First-principles data

| Compound | Symmetry | Case | Method | Remark | Result |
|---|---|---|---|---|---|
| As₄Ti₃ | I-43d | - | SG4 | - | density of states within about 0.4 eV of the Fermi level 0.484 states/eV per atom |
| HgTe₃Zn₂ | I2₁2₁2₁ | - | DFT (LDA) | - | density of states within about 0.4 eV of the Fermi level 0.051 states/eV per atom |
| HfPd | P2₁/m | - | DFT-PBEsol | - | density of states within about 0.4 eV of the Fermi level 0.716 states/eV per atom |
| HfZr3Se6Te2 | P3m1 | +0.75% biaxial strain in the (0001) plane | mBEEF | - | density of states within about 0.4 eV of the Fermi level 0.183 states/eV per atom |
| Al₃CoCu₂ | C2/m | - | DFT-HSE06 | - | density of states within about 0.4 eV of the Fermi level 0.273 states/eV per atom |
| Ag₄GeSe₆Si | Cm | in the unit cell of Ag₄SiGeS₆ | DFT-PBEsol | - | density of states within about 0.4 eV of the Fermi level 0.118 states/eV per atom |
| Ga₂InPd₃Rh₃Zn₃ | Cmm2 | at p = 8 GPa | DFT-r2SCAN | - | density of states within about 0.4 eV of the Fermi level 0.313 states/eV per atom |
| Al₂Ir₆Zn₃Zr | Immm | ε_biax = -0.75% in the (100) plane | HISS | - | density of states within about 0.4 eV of the Fermi level 0.160 states/eV per atom; energy relative to the unstrained cell 2.394 meV/atom; mean in-plane stress, positive in tension -3.779 GPa |
| Ag₂C | Fm-3m | - | DFT-r2SCAN | - | density of states within about 0.4 eV of the Fermi level 0.520 states/eV per atom |
| Nb₆PdPt | Pm-3 | - | DFT-HSE06 | - | density of states within about 0.4 eV of the Fermi level 0.759 states/eV per atom |
| AsBiSe₂Zr₂ | Cm | - | DFT-PBEsol | - | density of states within about 0.4 eV of the Fermi level 0.215 states/eV per atom; highest zone-centre vibration of the computed cell 243.5 cm⁻¹; energy of mixing from ZrAsSe and ZrBiSe in the Immm structure -14.82 meV/atom |
| Ga₄Hf₅Mo₂Ti | Cm | - | r2SCAN+SOC | - | density of states within about 0.4 eV of the Fermi level 0.389 states/eV per atom; energy of mixing from Ti3MoGa2 and Hf3MoGa2 in the Cmmm structure 19.68 meV/atom |
| TaVGe | P4/nmm | - | DFT-r2SCAN | - | density of states within about 0.4 eV of the Fermi level 0.544 states/eV per atom |
| FeIr₃ | P4/mmm | - | DFT-PBEsol | - | density of states within about 0.4 eV of the Fermi level 1.087 states/eV per atom; largest spin moment on one atom 2.296 μB |
| CrNi4 | I4/m | - | DFT-r2SCAN | doubtful: the cells may be in different spin or electronic states, so their differences needn't come from the stated change | density of states within about 0.4 eV of the Fermi level 1.273 states/eV per atom |
| CuMn₄Zr | F-43m | - | DFT-PBEsol | - | density of states within about 0.4 eV of the Fermi level 1.259 states/eV per atom; shear modulus (Hill average) 79.56 GPa; Young's modulus (Hill average) 213.3 GPa; elastic constant C11 322.1 GPa; elastic constant C12 173.7 GPa; elastic constant C44 83.35 GPa |